Computed values

Compound	Symmetry	System	expt.	Method	Remark	Result
C7H3ClN2O2	P-1	at 4.5 GPa	-	evGW0@r2SCAN	-	calculated smallest valence-to-conduction band gap at the same k-point 5.313 eV
YbKSe2	P6_3/mmc	-	-	DFT-HSE06	4f levels left out	calculated bandgap 2.9 eV
β-PbO2	P42/mnm	+3% biaxial strain in the (001) plane	unstrained PbO2 (P42/mnm): refractive index 2.3 (at 589 nm)	SCAN+rVV10	-	R(589 nm) 20.98 %; 589 nm refractive index 2.474; extinction coefficient at 589 nm 0.675; 193 nm refractive index 1.717; extinction coefficient at 193 nm 0.791
COTe	R3m	+2% uniaxial deformation along [11-20]	-	HSE06+D3	doubtful	reciprocal of the direction-averaged inverse hole effective mass 1.776 m0
Nb3HfO8	R-3m	ε_biax = -2% in the (0001) plane	-	DFT-PBEsol	-	mean atomic volume 10 Å³/atom
Nb4Ta3C2N5	R3m	pressurized to 12 GPa	-	DFT-r2SCAN	-	relative volume change -3.477 %
Ti3S4SeTe	P3m1	pressurized to 8 GPa	-	rev-vdW-DF2	-	mean atomic volume 18 Å³/atom
BiSe2	C2/m	-2.4% uniaxial strain along [010]	-	r2SCAN+D3(BJ)	-	reciprocal of the direction-averaged inverse hole effective mass 0.248 m0; energy relative to the unstrained structure 3.129 meV/atom; tension-positive uniaxial stress -1.489 GPa
NiZrGe	Pnma	+1% uniaxial deformation along [100]	-	PET-OMAD-S (machine-learned potential)	-	energy relative to the unstrained structure 0.801 meV/atom; tension-positive uniaxial stress 1.709 GPa
CuPtBa2	R3m	-	-	SCAN	-	electronic density of states near the Fermi level (within about 0.2 eV) 0.832 states/eV per atom; average vF 3.396 10⁵ m/s
Sn3Ge2Si7	Cm	-1.2% uniaxial strain along [001]	-	GFN1-xTB (tight binding)	-	energy relative to the unstrained structure 0.406 meV/atom; tension-positive uniaxial stress -0.651 GPa
SiN	Pnnm	-	-	DFT-PBEsol	-	mean atomic volume 13 Å³/atom
CrTlF6	R-3	-	-	PBEsol+DMFT	-	largest screened d-shell local moment in the paramagnetic phase 2.925 Bohr magnetons; largest instantaneous d-shell magnetic moment 3.017 Bohr magnetons
TlScK2I6	R3	-	-	DFT-PBEsol	-	ρ 4.215 g/cm3; average nearest-neighbor distance 3.039 Å; a-axis lattice constant 8.406 Å; unit cell dimension c 42.06 Å; average I-site bond length (first coordination sphere) 2.877 Å
CoNiSn	F-43m	-	-	DFT-PBEsol	not the ground state	lowest Γ-point phonon frequency excluding acoustic modes (imaginary reported as negative) 163.6 cm^-1
C8H8OSe2	P-1	pressurized to 1 GPa	-	rVV10	doubtful	conduction-band effective mass 3.26 m0